Simulation summary

compound  symmetry  functional  SOC-corrected r2SCAN band gap [eV]  measured
Cd(HSO4)2  P21/c  r²SCAN with spin–orbit coupling  5.19  -
NaVWO6  Cm  r²SCAN with spin–orbit coupling  3.24  -
SeF  P1  r²SCAN with spin–orbit coupling  1.11  -
SrYBS₄  P2₁/m  r²SCAN with spin–orbit coupling  2.10  -
C₅H₈NO₃PS  P2₁/c  r²SCAN with spin–orbit coupling  2.66  -
C₁₈H₁₀FeN₆Ni  Pnnm  r²SCAN with spin–orbit coupling  1.94  -
SrAg₂SnSe₂S₂  C2  r²SCAN with spin–orbit coupling  0.39  -
ordered K₀.₅Na₀.₅PbBr₃  R3  r²SCAN with spin–orbit coupling  2.11  -
C₁₂H₂₀S₆  I4₁/a  r²SCAN with spin–orbit coupling  3.70  -
C₁₄H₁₅NO  Pc  r²SCAN with spin–orbit coupling  3.62  -
Rb₂ZrH₆  Ama2  r²SCAN with spin–orbit coupling  3.42  -
Ca2Ti6O11N2  Cm  r²SCAN with spin–orbit coupling  2.41  -
CsRb2Tl3Cl6  C2/m  r²SCAN with spin–orbit coupling  3.60  -
CsTl(SO₄)₂  R3̄  r²SCAN with spin–orbit coupling  3.15  -
HfTi₂Ni₄Sb₄  I4̄2m  r²SCAN with spin–orbit coupling  0.77  -
wurtzite zinc monosulfide  -  r²SCAN with spin–orbit coupling  2.76  band gap 3.91 eV (2H, 2 K, gap at Gamma)